Calculated properties

When TiIr5Ga2 (space group I4/mmm) is calculated with r²SCAN, the density is 16.93 g/cc, the E_coh per atom is 6.33 eV atom⁻¹ and the total density of states (TDOS) at E_F is 0.292 per eV per atom.

We ran r²SCAN+rVV10 on AgNaNi2O8V2 (space group P-1) and found that its density is 4.32 g/cc, its signed distance to the hull of all other phases (positive above) is 40 meV atom⁻¹ and its E_coh per atom is 5.25 eV atom⁻¹.

When BrGe5Y3 (space group Pmmn) is calculated with PBEsol, the density is 6.16 g/cc, the signed distance to the hull of all other phases (positive above) is 39 meV atom⁻¹ and the total density of states (TDOS) at E_F is 0.34 per eV per atom.

When Al3GaO6 (space group R-3) is calculated with r²SCAN, the density is 4.66 g/cc, the signed distance to the hull of all other phases (positive above) is 11 meV atom⁻¹ and the E_coh per atom is 6.06 eV atom⁻¹.

We ran r²SCAN+rVV10 on Be3MgTe4 (space group I-42m) and found that its density is 4.68 g/cc, its signed distance to the hull of all other phases (positive above) is 49 meV atom⁻¹ and its E_coh per atom is 3.49 eV atom⁻¹.

When AgCl4Nd (space group I41/a) is calculated with r²SCAN+rVV10, the density is 4.29 g/cc and the signed distance to the hull of all other phases (positive above) is 39 meV atom⁻¹.

We ran r²SCAN on LuOsRe3Ta3 (space group R-3m) and found that its density is 18.38 g/cc, its signed distance to the hull of all other phases (positive above) is 141 meV atom⁻¹, its E_coh per atom is 7.70 eV atom⁻¹ and its total density of states (TDOS) at E_F is 0.57 per eV per atom.

We ran r²SCAN on NaCa2YO4 (space group I-42m) and found that its density is 3.87 g/cc, its signed distance to the hull of all other phases (positive above) is 14 meV atom⁻¹ and its E_coh per atom is 5.71 eV atom⁻¹.

We ran r²SCAN on Hf3Pb2C2 (space group P-3m1) and found that its density is 12.23 g/cc, its signed distance to the hull of all other phases (positive above) is 66 meV atom⁻¹, its E_coh per atom is 6.39 eV atom⁻¹ and its total density of states (TDOS) at E_F is 0.60 per eV per atom.

We ran r²SCAN+rVV10 on CuO2Rb (space group Cmcm) and found that its density is 3.98 g/cc and its E_coh per atom is 3.82 eV atom⁻¹.

When ILaO (space group P4/nmm) is calculated with r²SCAN, the density is 5.65 g/cc, the signed distance to the hull of all other phases (positive above) is -179 meV atom⁻¹ and the E_coh per atom is 5.75 eV atom⁻¹.

When Zr3Al3C5 (P63/mmc) is measured, the density is 5.02 g/cm³ (ceramic). When Zr3Al3C5 (space group P63/mmc) is calculated with r²SCAN, the density is 5.13 g/cc, the signed distance to the hull of all other phases (positive above) is -3 meV atom⁻¹, the E_coh per atom is 6.68 eV atom⁻¹ and the total density of states (TDOS) at E_F is 0.08 per eV per atom.

When Y4PoTe5 (space group Cm) is calculated with r²SCAN+rVV10, the density is 5.72 g/cc, the signed distance to the hull of all other phases (positive above) is 1 meV atom⁻¹ and the E_coh per atom is 4.86 eV atom⁻¹.

We ran PBEsol on Ta3IrGe2C (space group Fd-3m) and found that its density is 14.96 g/cc, its signed distance to the hull of all other phases (positive above) is 31 meV atom⁻¹ and its total density of states (TDOS) at E_F is 0.42 per eV per atom.

When CSc2Se (space group Fd-3m) is calculated with r²SCAN, the density is 4.60 g/cc, the signed distance to the hull of all other phases (positive above) is 41 meV atom⁻¹, the E_coh per atom is 5.90 eV atom⁻¹ and the total density of states (TDOS) at E_F is 0.05 per eV per atom.

In experiments on NaPd3Si2 (Imm2), the density is 6.68 g/cm³ (orthorhombic, directly measured, not X-ray density). We ran r²SCAN on NaPd3Si2 (space group Imm2) and found that its density is 6.76 g/cc, its signed distance to the hull of all other phases (positive above) is -68 meV atom⁻¹, its E_coh per atom is 4.42 eV atom⁻¹ and its total density of states (TDOS) at E_F is 0.20 per eV per atom.